NaPbAs (space group P63mc) by r2SCAN+rVV10 → electron effective mass 0.25 m_0
Bi2PoSe2 (space group R3m, rhombohedral) by r2SCAN+rVV10 → electron effective mass 0.18 m_0
Sr3Mn2HfO9 (space group P-3m1, trigonal) by r2SCAN+U → electron effective mass 0.77 m_0
MgMnGa2O6 (space group R3, rhombohedral) by r2SCAN+U → electron effective mass 3.70 m_0
Ca2PaScBi4 (space group P2/m) by r2SCAN+rVV10 → electron effective mass 0.98 m_0
Pd(SO4)2·2H2O (space group P21/c, monoclinic) by r2SCAN+rVV10 → electron effective mass 13.00 m_0
Rb2KTlCl6 (space group P21/c, monoclinic) by r2SCAN+rVV10 → electron effective mass 1.40 m_0
Li2Al(CO3)(PO4) (space group P21/m, monoclinic) by DFT (r2SCAN) → electron effective mass 22.00 m_0